CaAl$_{2}$Se$_{4}$ in Fddd, orthorhombic by HSE06 -> total magnetic moment per atom 0.00 μB/atom
CaBi$_{2}$SnO$_{6}$ in R3, rhombohedral by HSE06 -> formation energy -1.66 eV atom⁻¹
Y$_{8}$Ni$_{8}$RuBi$_{7}$ in F$\bar{4}$3m, cubic by r2SCAN -> cell volume per atom 22.1 A^3/atom
MgAg$_{6}$Zn$_{6}$ in R$\bar{3}$, rhombohedral, (13$\bar{4}$1) slab by RPBE -> DFT-RPBE adsorption energy E$_{ad}$ of molecularly adsorbed O$_{2}$ -1.33 eV
Ca$_{4}$Al$_{6}$O$_{12}$Te in I$\bar{4}$3m, cubic by r2SCAN -> total magnetic moment per atom 0.00 μB/atom
Y$_{2}$Ni$_{3}$ in Cmce, orthorhombic by r2SCAN -> formation energy -0.36 eV atom⁻¹
Sc$_{2}$GeSe$_{4}$ in Fd$\bar{3}$m, cubic, (111) slab by r²SCAN+rVV10 -> E$_{surf}$ 0.59 J m⁻²
Nb4NiSi in P4/mcc by r²SCAN+rVV10 -> density 8.01 g/cc, E$_{compound}$ − E$_{competing}$ phases 49 meV per atom, E$_{coh}$ 6.54 eV atom⁻¹, total DOS at the Fermi energy 0.85 per eV per atom
Y$_{2}$Ag in I4/mmm, tetragonal, (001) slab by r2SCAN (remark: on (001), next to Y) -> E$_{a}$(CH$_{4}$(g) dissociative adsorption, r2SCAN) 0.842 eV, dissociative chemisorption energy of CH$_{4}$ with fragments on neighbouring sites at the r²SCAN level -1.09 eV, DFT-r2SCAN transition-state energy for bond cleavage in CH$_{4}$ 0.84 eV
La$_{2}$Ir$_{2}$Si in C2/c, monoclinic, H$_{\mathrm{i}}$ center by r2SCAN -> E$_{b}$ of one added H atom 0.18 eV, volume occupied by a single inserted H atom 6.6 Å^3, net cell magnetic moment change ΔM for one added H atom 0.00 μ_B
Ba2SnAs2 in P21/c by HSE06 -> calculated VBM–CBM gap 0.81 eV
hexagonal Mn$_{5}$Si$_{3}$ by r2SCAN -> density 5.90 g/cc, E$_{compound}$ − E$_{competing}$ phases -61 meV per atom, E$_{coh}$ 4.14 eV atom⁻¹, total DOS at the Fermi energy 0.35 per eV per atom [lab value: density = 6.02 g/cm³ (X-ray)]
ordered NdTe$_{0.2}$Se$_{0.8}$ in C2/m, monoclinic by r²SCAN+rVV10 -> density 7.08 g/cc, E$_{compound}$ − E$_{competing}$ phases 20 meV per atom, total DOS at the Fermi energy 0.49 per eV per atom
KAu$_{2}$Zn$_{2}$ in I4/mmm, tetragonal, (001) slab by r²SCAN+rVV10 -> E$_{surf}$ 0.69 J m⁻²
In$_{6}$TeO$_{12}$ in R$\bar{3}$, rhombohedral by G0W0@r²SCAN -> calculated G₀W₀ gap 3.20 eV
rutile titania in P4$_{2}$/mnm, tetragonal, (110) slab by r2SCAN -> r2SCAN E$_{ads}$(CH$_{4}$, molecular) -0.19 eV